DFT (PBEsol) gives P-site Si (next to 1 Al and 3 In) in ordered In₀.₅Al₀.₅P (P3m1) (1 of 18 replaced) a lattice constant a of 3.993 Å, a lattice constant c of 6.629 Å, a mean distance from the doped site to its 4 nearest neighbours of 2.493 Å and a change in volume per atom of 0.367 %.
DFT (PBE) predicts that Pb-site Bi in clausthalite (lead selenide) (1 of 16 replaced) has a lattice constant a of 6.203 Å, a mean distance from the doped site to its 6 nearest neighbours of 3.033 Å and a change in volume per atom of -0.259 %.
DFT (PBE) predicts that Ag substituting for Cd in CdO (F-43m) (1 in 16) has a lattice constant a of 5.152 Å, a mean distance from the doped site to its 4 nearest neighbours of 2.258 Å and a change in volume per atom of -0.114 %.
r2SCAN+D3(BJ) predicts that Br-site S in indium oxybromide (Pmmn) (S doping level: 25%) has a lattice constant a of 3.637 Å, a lattice constant b of 4.052 Å, a lattice constant c of 8.576 Å, a mean distance from the doped site to its 2 nearest neighbours of 2.577 Å and a change in volume per atom of -1.518 %.
DFT (r2SCAN) gives O-site N (next to 2 Cr and 2 Mn) in Mn₂CrO₄ (C2/c) (1 of 16 replaced) a lattice constant a of 8.313 Å, a lattice constant b of 8.315 Å, a lattice constant c of 5.990 Å, a mean distance from the doped site to its 4 nearest neighbours of 1.970 Å and a change in volume per atom of -0.976 %.
DFT (PBE) gives Al-site Zn in AlHfN₂F (P6̄m2) (Zn doping level: 25%) a lattice constant a of 3.365 Å, a lattice constant c of 6.128 Å, a mean distance from the doped site to its 5 nearest neighbours of 2.107 Å and a change in volume per atom of 1.944 %.
DFT (PBE) predicts that Se-site As (next to 1 Hg and 3 Mg) in ordered Mg₀.₅Hg₀.₅Se (R3m) (As doping level: 25%) has a lattice constant a of 4.295 Å, a lattice constant c of 21.70 Å, a mean distance from the doped site to its 4 nearest neighbours of 2.644 Å and a change in volume per atom of 0.342 %.
PBE+D3(BJ) predicts that Se-site P in hafnium diselenide (P3̄m1) (-0.5% biaxial strain in the (0001) plane, 1/18 doping) has a lattice constant a of 3.697 Å, a lattice constant c of 6.013 Å, a mean distance from the doped site to its 3 nearest neighbours of 2.525 Å and a change in volume per atom of -1.252 %.
DFT (PBEsol) predicts that Na₂CuTiS₄ (P6̄m2) has a lattice constant a of 8.000 Å and a lattice constant c of 11.74 Å.
r2SCAN+D3(BJ) predicts that Ga-site Ge in ordered In₀.₇₅Ga₀.₂₅Se₀.₇₅S₀.₂₅ (P3m1) (1 of 4 replaced) has a lattice constant a of 3.934 Å, a lattice constant c of 16.57 Å, a mean distance from the doped site to its 4 nearest neighbours of 2.610 Å and a change in volume per atom of 0.720 %.
DFT-LDA gives a (110)-oriented slab of AgCuAl₂ (around 8 Å in thickness) a lattice constant a of 3.918 Å, a lattice constant b of 7.530 Å, a mean distance to the nearest neighbour of 2.588 Å and a height between the outermost atoms of 6.195 Å.
DFT (PBE) predicts that iron palladium (P6̄m2) has a lattice constant a of 2.724 Å, a lattice constant c of 4.329 Å, a density of 9.690 g/cm³, a mean distance to the nearest neighbour of 2.675 Å and a shortest distance between two atoms of 2.675 Å.